Calculations on a surface Ru atom (bonded to 9 Ru, and to O of the adsorbate; level with the adsorbate-free surface's top heavy atom; one of 3 alike) beside the adsorbed product of the step Cu(acac)2 → Cu(acac)* + acac* on bare Ru(0001) (coverage 0.99 per nm²) with r2SCAN ΔSCF on r2SCAN+rVV10 geometries (remark: its lab check passed, but had no case like this; the product may have lower forms) yield an EB(Ru 3d5/2) (EF = 0, calibrated to one experimental line) of 279.88 eV, a ruthenium 3d5/2 core-electron binding energy shift (ΔCEBE) from the same level in the substrate of -0.11 eV, a ΔBE_initial(Ru 3d5/2) vs. substrate peak of -0.08 eV and a Ru 3d5/2 XPS shift due to final-state effects, measured from the substrate's own peak of -0.03 eV.